At the DFT-r2SCAN level, In_Ga^× in InGaNAs (P3m1, #156) (36-atom simulation cell) shows an average DOS within approximately ±0.4 eV of the Fermi level of 0.265 states/eV per atom.
At the DFT-PBEsol level, Cs2Os4O11N (P1, #1) (dopants on mutually distant sites) shows an average DOS within approximately ±0.4 eV of the Fermi level of 0.533 states/eV per atom and a pair interaction energy (negative = attractive) of 0.161 eV.
According to r2SCAN+SOC, Ga_Sb in dicopper antimonide (Cu2Sb) (P4/nmm, #129) (on 1 of 8 sublattice sites) has an average DOS within approximately ±0.4 eV of the Fermi level of 0.303 states/eV per atom.
According to DFT-PBE, O_i^× in hcp thallium metal (36-atom supercell at -1% (0001) epitaxial strain) has an average DOS within approximately ±0.4 eV of the Fermi level of 0.473 states/eV per atom.
At the DFT-PBEsol level, TiTaRu2 (P4/mmm, #123) (remark: doubtful) shows an average DOS within approximately ±0.4 eV of the Fermi level of 0.731 states/eV per atom.
At the DFT-PBE level, LiFe2ZnAs2 (Pmma, #51) shows an average DOS within approximately ±0.4 eV of the Fermi level of 0.582 states/eV per atom.
According to DFT-PBE, Va_Ir^× in LiIrAl2 (Fm-3m, #225) (32-atom simulation cell) has an average DOS within approximately ±0.4 eV of the Fermi level of 0.352 states/eV per atom.
At the rev-vdW-DF2 level, TaNb3N4 (P-6m2, #187) shows an average DOS within approximately ±0.4 eV of the Fermi level of 0.109 states/eV per atom.
According to DFT-PBE, W2CuAl5 (P4/mmm, #123) has an average DOS within approximately ±0.4 eV of the Fermi level of 0.153 states/eV per atom.
At the DFT-r2SCAN level, In_Ru in K2RuMoO6 (P4/mmm, #123) (on 1 of 4 sublattice sites) shows an average DOS within approximately ±0.4 eV of the Fermi level of 0.340 states/eV per atom.
According to DFT-PBE, Va_Zr^× in zirconium mononitride (ZrN) (Cmcm, #63) (32-atom supercell at +2.25% (10-10) epitaxial strain) has an average DOS within approximately ±0.4 eV of the Fermi level of 0.310 states/eV per atom.
According to r2SCAN+SOC, Ti_Zr (site 2 of 2) in Zr3Ta2C5 (C2/m, #12) (on 1 of 9 sublattice sites) (remark: doubtful) has an average DOS within approximately ±0.4 eV of the Fermi level of 0.260 states/eV per atom.
At the DFT-r2SCAN level, corundum-type Ti2O3 (R-3c) shows an average DOS within approximately ±0.4 eV of the Fermi level of 0.440 states/eV per atom.
At the WC level, Co4Ti3Al (Im-3m, #229) shows an average DOS within approximately ±0.4 eV of the Fermi level of 0.861 states/eV per atom, a DOS spin polarization near E_F of 23.00 % and a largest atomic spin magnetic moment of 0.562 μB.
According to DFT-PBEsol, C15 CaPt2 (Fd-3m, #227) has an average DOS within approximately ±0.4 eV of the Fermi level of 0.611 states/eV per atom.
At the WC level, the (100) surface plane of PtNiGe2 (Pmn21, #31) (slab thickness = 7.2 Å) shows an average DOS within approximately ±0.4 eV of the Fermi level of 0.503 states/eV per atom.
According to DFT-PBE, Ga2Al2N3As (Cm) has an average DOS within approximately ±0.4 eV of the Fermi level of 0.056 states/eV per atom.
According to RPBE, Ca2TiNbO6 (P4/mmm, #123) has an average DOS within approximately ±0.4 eV of the Fermi level of 0.203 states/eV per atom.
At the DFT-PBE level, Sb_Si (site 2 of 3) in Pt4GeSi3 (Pm, #6) (on 1 of 12 sublattice sites) shows an average DOS within approximately ±0.4 eV of the Fermi level of 0.268 states/eV per atom.
According to DFT-PBE, Bi_Ge (site 2 of 7) in Ge7C (P3m1, #156) (x_Bi = 3.57%) has an average DOS within approximately ±0.4 eV of the Fermi level of 0.162 states/eV per atom.
According to DFT-PBEsol, fluorite-type PtAl2 (Fm-3m) has an average DOS within approximately ±0.4 eV of the Fermi level of 0.391 states/eV per atom.
At the DFT-r2SCAN level, Zn substituting for Ga in GaAs (P-3m1) (1 in 18) shows an average DOS within approximately ±0.4 eV of the Fermi level of 0.438 states/eV per atom.
At the rev-vdW-DF2 level, 1T-titanium(IV) sulfide shows an average DOS within approximately ±0.4 eV of the Fermi level of 0.211 states/eV per atom.
At the DFT-r2SCAN level, Zr substituting for Ta in HfTaNbC3 (P3m1) (1 in 4) shows an average DOS within approximately ±0.4 eV of the Fermi level of 0.261 states/eV per atom.
At the DFT-PBE level, a neutral Si-on-Ti antisite in LuTiSi (P4/nmm) (24-atom cell) shows an average DOS within approximately ±0.4 eV of the Fermi level of 0.856 states/eV per atom.
At the DFT-r2SCAN level, P_Al^× (next to 1 N) in GaAl3N3P (P3m1, #156) (32-atom simulation cell) shows an average DOS within approximately ±0.4 eV of the Fermi level of 0.024 states/eV per atom.
At the DFT-r2SCAN level, Va_Sb^× in NaSb2 (Fd-3m, #227) (48-atom simulation cell) (remark: doubtful) shows an average DOS within approximately ±0.4 eV of the Fermi level of 0.206 states/eV per atom.
According to DFT-PBE, Nb_Pt^× in Cr3Si-type Nb3Pt (32-atom simulation cell) has an average DOS within approximately ±0.4 eV of the Fermi level of 0.975 states/eV per atom.
At the LAK level, C_Si^× (next to 1 C) in Si3CSn2 (P3m1, #156) (24-atom simulation cell) shows an average DOS within approximately ±0.4 eV of the Fermi level of 0.107 states/eV per atom.
According to DFT-PBE, Hf2PdAl3 (R-3m, #166) has an average DOS within approximately ±0.4 eV of the Fermi level of 0.788 states/eV per atom.
According to DFT-r2SCAN, Mg_In in TlInBi2 (Pmma, #51) (x_Mg = 12.5%) (remark: doubtful: the cells may differ in a second way, such as a distortion that only some of them made, so their differences needn't come from the stated change) has an average DOS within approximately ±0.4 eV of the Fermi level of 0.418 states/eV per atom.
At the DFT-r2SCAN level, the (10-10) surface plane of tungsten mononitride (WN) (P63mc, #186) (slab thickness = 10.1 Å) shows an average DOS within approximately ±0.4 eV of the Fermi level of 0.580 states/eV per atom.